We ran HSE06 ΔSCF on r²SCAN geometries on an O atom (neighbours Ga at 1.83 Å (which has 4 O), Ga at 1.87 Å (5 O), Zn at 1.98 Å (4 O)) in amorphous ternary oxide containing gallium and zinc in a mole ratio of 2 to 1 (no defects, quench #3) (remark: not checked against measurements; a learned potential made the glass) and found that its oxygen 1s core-level binding energy minus its mean value in the film without defects is 0.07 eV.
When an F atom (bonded to B) of intact adsorbed BF3 on bare monoclinic-phase ZrO$_{2}$ ($\bar{1}$11) substrate (adsorbed at a surface density of 0.75 × 10¹⁴ per cm²) is calculated with HSE06 ΔSCF on r²SCAN+rVV10 geometries (remark: not checked against measurements), the F 1s binding energy shift relative to F bonded to B in gas-phase BF$_{3}$ is -3.80 eV.
When the AbC BcA stacking configuration of the parallel CdCl$_{2}$-on-ZrSe$_{2}$ bilayer (anion positions in capital letters, lowest plane first, strained to remove the lattice mismatch) is calculated with DFT-LDA (remark: not checked against measurements), the total energy referenced to the AbC AbC stacking order is 14.51 meV per unit cell, the vertical separation between the closest atomic planes of neighboring layers is 2.987 angstrom, the Δφ (electrostatic potential in vacuum, above minus below) is 32.1 mV, the ω$_{shear}$ (rigid layers) is 12.5 cm⁻¹ and the interlayer breathing mode frequency in the rigid-layer approximation is 32.1 cm⁻¹.
We ran r²SCAN with a full core hole on an O atom (neighbours Zn at 2.01 Å (which has 4 O), Zn at 2.04 Å (5 O), Zn at 2.09 Å (4 O), In at 2.21 Å (5 O)) in amorphous ternary oxide containing indium and zinc in a mole ratio of 1 to 2 (defect-free, melt-quenched sample 4, broadened by 1 eV, energy scale aligned to the experimental peak of ZnO) (remark: such values missed their lab check; a learned potential made the glass) and found that its E$_{onset}$ (O K-edge, σ = 0.25 Mb) is 531.66 eV, its O K-edge XAS centroid (528–548 eV) is 538.11 eV, its position of the 1st of 3 absorption peaks at the O K edge is 534.1 eV, its hν at the 2nd of 3 O K-edge absorption maxima is 537.6 eV and its position of the 3rd of 3 oxygen K-edge X-ray absorption peaks is 541.6 eV.
When a surface Si atom (bonded to 3 Si, and to O of the adsorbate; 0.3 Å below the adsorbate-free surface's top heavy atom; one of 2 alike) beside reacted MoO2Cl2 (split into ClMoO2 (on Si) and Cl (on Si)) on adsorbate-free Si(100) with buckled Si-Si dimers in a p(2×2) arrangement (adsorbed at a surface density of 0.85 × 10¹⁴ per cm²) is calculated with r²SCAN+rVV10 (remark: other products may be lower), the shortest Si–Si bond length is 2.36 angstrom, the longest Si-Si bond distance is 2.40 angstrom and the Si–O bond length to the adsorbate is 1.70 angstrom.
When the reaction Ti-O + NH3 → Ti-NH2 + H-O of one molecule with one Ti-O bond in amorphous SrTiO3 (at one 1.98 Å bond picked for a low transition state and for a low product, with the attacked Ti bonded to 5 O, and the leaving O to 3 Ti and 1 Sr at angles of 96°, 107° and 156° to the bond) is calculated with r²SCAN+rVV10 (remark: barely checked against measurements; a learned potential made the glass; other bonds change too; probably about 0.2 eV too low, to judge by coupled cluster on molecules; the search is unsure in glasses with a metal; the attacked bond doesn't fully break), the relative TS energy ΔE$_{TS}$ (w.r.t. the gas-phase reactant and guest-free glass) is 0.12 eV and the activation barrier ΔE‡ referenced to the molecule's most stable precursor state at the bond is 0.17 eV.
We ran DFT (r2SCAN) on a Ga atom (bonded to 4 O; 3.51 Å from the defect) at an O vacancy holding one H (charge +1; as H on metal; the missing O was bonded to 1 In, 2 Ga and 1 Zn; nearest metals Ga at 1.9 Å, In at 2.4 Å, Zn at 2.5 Å, Ga at 2.6 Å and Ga at 3.5 Å) in amorphous In-Ga-Zn oxide (In:Ga:Zn = 3:2:1) (remark: such values missed their lab check; a learned potential made the glass) and found that its ⁷¹Ga quadrupolar coupling constant C_Q is 4.0 MHz and its quadrupolar asymmetry is 0.31.
When a Ge dangling bond (backed by three Si) near the interface of SiO2 on relaxed Si0.75Ge0.25(001) (0.5 Å into the Si0.75Ge0.25 from interface 2, total charge 0, reaction: Ge• + NH3 → Ge-NH2 + H) is calculated with hybrid DFT (HSE06) (remark: one path at one site in one model; the bonds that change differ from those named; the released atom ends up bonded, not free; an end point may not be fully relaxed; the products have a lower arrangement; not checked against measurements), the formation energy of the final state from the neutral dangling bond and gas-phase NH$_{3}$ is 1.43 eV.